Calculated properties

| compound | space group | method | result |
|---|---|---|---|
| KMgInBr6 | P-31c, no. 163 | r2SCAN+rVV10 | Br NQR frequency ν_NQR (highest line) 87.7 MHz |
| Ba2LaPdO6 | Fm-3m, no. 225 | r2SCAN | O NQR frequency ν_NQR (highest line) 1.65 MHz |
| NiAmAtO6 | P312, no. 149 | r2SCAN+U | O NQR frequency ν_NQR (highest line) 1.41 MHz |
| Sr2MgTaO6 | Fm-3m, no. 225 | r2SCAN | O NQR frequency ν_NQR (highest line) 0.622 MHz |
| Sr2NiZrO6 | Fm-3m, no. 225 | r2SCAN+U | O NQR frequency ν_NQR (highest line) 2.00 MHz |
| HgCd3S4 | P-43m | r2SCAN+rVV10 | S NQR frequency ν_NQR (highest line) 2.15 MHz |
| Ba2InTiO6 | Fm-3m, no. 225 | r2SCAN | O NQR frequency ν_NQR (highest line) 0.611 MHz |
| Fr2NaBiI6 | Fm-3m | r2SCAN+rVV10 | I NQR frequency ν_NQR (highest line) 179 MHz |